When calcium molybdenum oxide (CaMo2O4) [I-4m2, no. 119] is calculated with HSE06, on the structure from r2SCAN, of the electrons alone, at long wavelengths, the birefringence Δn is 0.179 and the RI is 2.514.
We ran HSE06, of the electrons alone, at long wavelengths on double perovskite Pb2MgTeO6 [Fm-3m, no. 225] and found that its birefringence Δn is 0.000 and its RI is 2.205.
In the lab, YMnO3 (hexagonal, P63cm) shows a refractive index of 4 (far infrared, 15 to 50 cm-1, far-infrared transmission). We ran HSE06, on the structure from r2SCAN, of the electrons alone, at long wavelengths on orthorhombic YMnO3 [Pnma] and found that its birefringence Δn is 0.091 and its RI is 2.209.
When orthorhombic SmCrO3 is calculated with HSE06, on the structure from r2SCAN, of the electrons alone, at long wavelengths, the birefringence Δn is 0.025 and the RI is 2.172.
Experiment gives PbTiO3 (P4mm) a refractive index of 2.6977 (at 589 nm). We ran HSE06, of the electrons alone, at long wavelengths on lead titanium oxide (PbTiO3) [Pbam, no. 55] and found that its birefringence Δn is 0.059 and its RI is 2.559.
We ran r2SCAN, of the electrons alone, at long wavelengths on BaCa2O3 [P-3m1] and found that its birefringence Δn is 0.000 and its RI is 1.942.
When chernovite-(Y) (YAsO4) is calculated with r2SCAN, of the electrons alone, at long wavelengths, the birefringence Δn is 0.116 and the RI is 1.828.
We ran HSE06, of the electrons alone, at long wavelengths on Hf2ZrGeO8 [I-42m] and found that its birefringence Δn is 0.060 and its RI is 2.085.
When fergusonite SmNbO4 is calculated with r2SCAN, of the electrons alone, at long wavelengths, the birefringence Δn is 0.109 and the RI is 2.110.
We ran HSE06, of the electrons alone, at long wavelengths on Sc2GeO5 [C2/c, no. 15] and found that its birefringence Δn is 0.017 and its RI is 1.852.
When barium tantalum oxide (BaTa2O6) [Pbam, no. 55] is calculated with HSE06, of the electrons alone, at long wavelengths, the birefringence Δn is 0.153 and the RI is 2.057.
We ran r2SCAN, of the electrons alone, at long wavelengths on LiNbO3-type MgSnO3 and found that its birefringence Δn is 0.007 and its RI is 1.935.
When uranium vanadium oxide (U2V2O11) [P21/c, no. 14] is calculated with HSE06, of the electrons alone, at long wavelengths, the birefringence Δn is 0.137 and the RI is 1.806.
We ran r2SCAN, of the electrons alone, at long wavelengths on barium scandium gallium oxide (Ba6Sc2Ga4O15) [Cc, no. 9] and found that its birefringence Δn is 0.013 and its RI is 1.978.
In experiments on LaNbO4 (fergusonite, C2/c), the refractive index is 2.094 (single crystal, middle principal value). When LaNbO4 [I41/a] is calculated with r2SCAN, of the electrons alone, at long wavelengths, the birefringence Δn is 0.049 and the RI is 2.081.
When barium silver gold oxide (Ba4AgAuO6) [Cmcm, no. 63] is calculated with r2SCAN, of the electrons alone, at long wavelengths, the birefringence Δn is 0.065 and the RI is 2.228.
We ran r2SCAN, of the electrons alone, at long wavelengths on Ba2Sb2O7 [Imma, no. 74] and found that its birefringence Δn is 0.015 and its RI is 1.996.
As measured, Bi2Te2O5(TeO3)2 (chekhovichite, P21) has a refractive index of 2.65 (at 589 nm, greatest principal value). We ran r2SCAN, of the electrons alone, at long wavelengths on monoclinic Bi2Te2O5(TeO3)2 and found that its birefringence Δn is 0.078 and its RI is 2.239.
When SrNi2(AsO4)2 [R-3] is calculated with HSE06, on the structure from r2SCAN+U, of the electrons alone, at long wavelengths, the birefringence Δn is 0.051 and the RI is 1.841.
When layered perovskite Sr2TiO4 is calculated with r2SCAN, of the electrons alone, at long wavelengths, the birefringence Δn is 0.052 and the RI is 2.133.
We ran HSE06, of the electrons alone, at long wavelengths on bismuth tantalum oxide (Bi4Ta2O11) [P-1, no. 2] and found that its birefringence Δn is 0.079 and its RI is 2.280.
When ThSiO4 (P21/c) is measured, the refractive index is 1.9 (huttonite (monazite type), single crystal, at 589 nm, mean index, natural mineral). When ThSiO4 [P21/c] is calculated with r2SCAN, of the electrons alone, at long wavelengths, the birefringence Δn is 0.017 and the RI is 1.946.
We ran r2SCAN, of the electrons alone, at long wavelengths on PbMgO3 [R3c] and found that its birefringence Δn is 0.032 and its RI is 2.300.
In experiments on YVO4 (I41/amd), the size of the birefringence is 0.23 (tetragonal, single crystal, at 589 nm) and the refractive index is 1.98 (zircon type, at 589 nm, synthetic). When yttrium vanadium oxide (YVO4) [I41/amd, no. 141] is calculated with HSE06, of the electrons alone, at long wavelengths, the birefringence Δn is 0.179 and the RI is 1.935.